{"formula": "Si(100)-(2×1), with one OH and one H on each dimer, and every OH on the same side of the row versus amorphous HfO2 with 6.7 OH per nm²", "case": "initial uptake of MoO2Cl2 with no inhibitor, under 10 Pa of precursor", "xc": "transition-state theory on HSE06-D3(BJ)//r2SCAN+rVV10 (no better than guessing on published processes)", "remark": "r2SCAN+rVV10 missed its lab check on sticking probabilities; first steps on ideal surfaces, not a film's selectivity; one patch of a glass that a learned potential made; this approach missed its lab check on selectivity", "log10 of the uptake rate on hydroxylated Si over that on HfO2 (250 °C)": -2.2, "log10 of the uptake rate on hydroxylated Si over that on HfO2 (400 °C)": -2.8, "log10 of the uptake rate on hydroxylated Si over that on HfO2 (550 °C)": -3.2}